First-principles data

formula	symmetry	case	measured	functional	remark	surface energy [J/m2]
wurtzite GaP	P63mc	(11-20) surface, 5.8 Å film	GaP (F-43m): surface energy 2.6 J/m² (single crystal, (100) face, indentation bend fracture)	GGA-PBE	-	0.70
ZrCo6Ge6	P6/mmm	(10-11) slab, film 3.8 angstroms in thickness	-	r²SCAN	doubtful: it includes the strain energy of another functional's geometry	1.56
TaW	Cmmm	(1 0 0) slab, film 9.7 angstroms in thickness	-	PW91	doubtful: it includes the strain energy of another functional's geometry	3.41
tetragonal caesium bifluoride	-	(1 0 0) slab, film 9.2 angstroms in thickness	-	r²SCAN	doubtful: it includes the strain energy of another functional's geometry	0.20
hcp elemental silver	P63/mmc	(0001) slab, film 4.8 angstroms in thickness	Ag (Fm-3m): mean surface energy 1.13 J/m²	SCC-DFTB (tight binding)	-	1.04
CoNiGe2	Pmc21	(0 1 0) slab, film 17.9 angstroms in thickness	-	GGA-PBE	-	1.79
TaAl	R-3m	(10-10) slab, film 6.8 angstroms in thickness	-	PET-OMat-S (machine-learned potential)	-	1.72
vacancy-ordered double perovskite Cs2PbCl6	Fm-3m	(110) surface, 7.7 Å film	-	PBE+D3(BJ)	doubtful: it includes the strain energy of another functional's geometry	0.17
NbRu2Al	P4/mmm	(1 1 0) slab, film 6.6 angstroms in thickness	-	PW91	doubtful: it includes the strain energy of another functional's geometry	2.29
Sc2SnO5	Cmcm	(0 0 1) slab, film 5.2 angstroms in thickness	-	PET-MAD-S 1.6 (machine-learned potential)	-	1.61
Ti2AlN MAX phase	-	(11-20) slab, film 4.5 angstroms in thickness	-	PET-OMat-S (machine-learned potential)	-	2.16
monoclinic InGaO3	C2/m	(1 0 0) slab, film 19.0 angstroms in thickness	-	LDA	doubtful: it includes the strain energy of another functional's geometry	0.73
Pb6S5Se	C2/m	(0 1 0) slab, film 18.9 angstroms in thickness	-	RPBE	doubtful: it includes the strain energy of another functional's geometry	0.23
CoAl6	Immm	(0 1 0) slab, film 5.6 angstroms in thickness	-	r²SCAN	doubtful: it includes the strain energy of another functional's geometry	1.37
AlB2-type tantalum diboride	-	(11-20) slab, film 9.3 angstroms in thickness	-	rSCAN	doubtful: it includes the strain energy of another functional's geometry	2.33
AlNb2	P63/mmc	(11-20) slab, film 4.6 angstroms in thickness	-	GGA-PBEsol	-	2.07
CdSiCS	P3m1	(11-20) slab, film 5.0 angstroms in thickness	-	AM05	doubtful: it includes the strain energy of another functional's geometry	0.85
GeSiO4	Cmmm	(100) surface, 9.2 Å film	-	rigid-ion Morse (force field)	-	2.07
MoAlB MAB phase	Cmcm	(0 0 1) slab, film 7.7 angstroms in thickness	-	PET-OMat-S (machine-learned potential)	-	2.68
omega-phase hafnium metal	-	(0001) slab, film 10.1 angstroms in thickness	-	revPBE	doubtful: it includes the strain energy of another functional's geometry	1.57
Pd5Cu2	C2/m	(100) surface, 5.5 Å film	-	GGA-PBE	-	1.53
Cu3Au-type Ag3Au	-	(1 1 1) slab, film 7.0 angstroms in thickness	-	GGA-PBE	doubtful: it includes the strain energy of another functional's geometry	0.73
B2 NiAl	Pm-3m	(110) surface, 18.2 Å film	-	GGA-PBEsol	-	1.80
MgAl4	R-3m	(10-11) slab, film 5.0 angstroms in thickness	-	GGA-PBE	-	0.80